Compound  Case  Theory  Remark  Result
the reaction CH3CH(CH3)OH* → CH3CH(CH3)O* + H* on Ir(111) precovered with 1.9 (EtCp) per nm²  1.61 nm² cell  harmonic transition-state theory on optB88-vdW//rev-vdW-DF2  the same calculation in rev-vdW-DF2 missed its lab check on clean surfaces' barriers; any barrier to entering the layer is left out; may be too fast, as any rise to the separated fragments isn't counted  log10(reaction probability per collision from the gas) at 300 °C, site blocking by the layer ignored -0.9
the reaction N2H4* → 2 NH2* on Mo(321) precovered with 1.2 PhEt per nm²  1.67 nm² cell, PhEt: ethylbenzene  harmonic transition-state theory on r2SCAN+rVV10//rev-vdW-DF2  the same calculation in rev-vdW-DF2 missed its lab check on clean surfaces' barriers; any barrier to entering the layer is left out  log10(reaction probability per collision from the gas) at 300 °C, site blocking by the layer ignored 0.0
the reaction CH3OH* → CH3O* + H* on Ru(10-15) precovered with 1.8 (EtCp) per nm²  1.69 nm² cell  harmonic transition-state theory on RPBE//rev-vdW-DF2  any barrier to entering the layer is left out  log10(reaction probability per collision from the gas) at 300 °C, site blocking by the layer ignored -6.4
loss of one H atom from adsorbed Rh(CH2CHCH2)3 to the Rh(111) surface, leaving Rh(CH2CHCH2)2(CH2CHCH)* and H*, at an oxygen precoverage of 10.2 atoms per nm²  supercell area of 1.57 nm²  harmonic transition-state theory on r2SCAN+rVV10//rev-vdW-DF2  the same calculation in rev-vdW-DF2 missed its lab check on clean surfaces' barriers; any barrier to entering the layer is left out; the slab's lower magnetic state isn't used; may be too fast, as any rise to the separated fragments isn't counted  log10(reaction probability per collision from the gas) at 300 °C, site blocking by the layer ignored 0.0
reaction CoH(PF3)4* → Co(PF3)4* + H* on Co/Si-terminated CoSi(100) precovered with 10.2 H per nm²  supercell area of 1.56 nm²  harmonic transition-state theory on RPBE//rev-vdW-DF2  the barrier may be too high, as the path starts above the reactants' lowest state; no saddle, and the path may rise further; may be too fast, as any rise to the separated fragments isn't counted  log10(reaction probability per collision from the gas) at 300 °C, site blocking by the layer ignored -18.3
AlCl3* dissociation to AlCl2* and Cl* on the Al/Sc-terminated Al3Sc(111) surface at a preadsorbed I coverage of 5.2 nm⁻²  supercell area of 1.16 nm²  harmonic transition-state theory on optB88-vdW//rev-vdW-DF2  the same calculation in rev-vdW-DF2 missed its lab check on clean surfaces' barriers; the saddle has no imaginary mode on a rigid slab; the layer rearranges into a higher form than its reference, and a lower one may exist; any barrier to entering the layer is left out; may be too fast, as any rise to the separated fragments isn't counted  log10(reaction probability per collision from the gas) at 300 °C, site blocking by the layer ignored 0.0
dissociation of adsorbed Nb(CH3)3Cl2 into Nb(CH2)(CH3)2Cl2* and H* on Si-terminated NbSi2(10-12) bearing 6.5 CH3 per nm²  supercell area of 1.53 nm²  harmonic transition-state theory on RPBE//rev-vdW-DF2  the barrier may be far too high, as the path may not begin at the reactant's lowest pose; the saddle has no imaginary mode on a rigid slab; the surface itself rearranges; the layer rearranges into a higher form than its reference, and a lower one may exist; may include a further rebuilding of the surface; may be too fast, as any rise to the separated fragments isn't counted  log10(reaction probability per collision from the gas) at 300 °C, site blocking by the layer ignored -40.0
Ni(CH2CHCH2)2* → Ni(CH2CHCH2)(CH2CHCH)* + H* on δ-Ni2Si(100) (axes b < a < c), Ni termination, 22.9 Ni per nm² precoverage  supercell area of 1.05 nm²  harmonic transition-state theory on r2SCAN+rVV10//rev-vdW-DF2  the same calculation in rev-vdW-DF2 missed its lab check on clean surfaces' barriers; may include the slab's own magnetism; the program warned about an electronic state; may be too fast, as any rise to the separated fragments isn't counted  log10 of the reaction probability per incident gas molecule at 300 °C 0.0
the reaction Si3H8* → SiH3SiH2* + SiH3* on Si-terminated tetragonal MoSi2(112) precovered with 8.1 Cl per nm²  1.24 nm² cell  harmonic transition-state theory on RPBE//rev-vdW-DF2  the layer has a lower arrangement that the search missed; the surface itself rearranges; the layer rearranges into a higher form than its reference, and a lower one may exist; may include a further rebuilding of the surface; DFT didn't follow the whole path  log10(reaction probability per collision from the gas) at 300 °C, site blocking by the layer ignored -42.9